Computed values

Formula	Symmetry	Case	Theory	Remark	Result
Zn7Cu4La3	C2/m, no. 12	-	r²SCAN	-	average DOS within approximately ±0.4 eV of the Fermi level 0.519 states/eV per atom
NiCo4Si5	P4/m, no. 83	Pt_Ni center, 1 in 4	r2SCAN+rVV10	doubtful: the cells may differ in a second way, such as a distortion that only some of them made, so their differences needn't come from the stated change	average DOS within approximately ±0.4 eV of the Fermi level 0.387 states/eV per atom; electron spin polarization in an energy window around EF -26.93 %; total magnetization of the cell 10 μB; maximum local spin moment 1.055 μB
AlZnNi4	C2/m, no. 12	-	r²SCAN	-	average DOS within approximately ±0.4 eV of the Fermi level 1.014 states/eV per atom
TiHfS2Se2	P2/m, no. 10	neutral Se_S center, 24-atom cell	r2SCAN+D3(BJ)	-	average DOS within approximately ±0.4 eV of the Fermi level 0.132 states/eV per atom
NiAlTe2Br2	P-1, no. 2	-	r2SCAN+D3(BJ)	doubtful: a missing or small moment may come from starting with too little spin, or none	average DOS within approximately ±0.4 eV of the Fermi level 0.298 states/eV per atom
Al2Au4ScCa	R-3m, no. 166	-	r²SCAN	-	average DOS within approximately ±0.4 eV of the Fermi level 0.377 states/eV per atom
TiN	-	Si_Ti center, 1 in 27	GGA-PBEsol	-	average DOS within approximately ±0.4 eV of the Fermi level 0.385 states/eV per atom
Ir2SrAs2	I4/mmm, no. 139	-	HSE	-	average DOS within approximately ±0.4 eV of the Fermi level 0.322 states/eV per atom